DFT results

Ga2Ni4Nd2Ca (C2/m) by DFT (PBEsol) => avg. distance from Nd to its 11 NNs 3.043 angstrom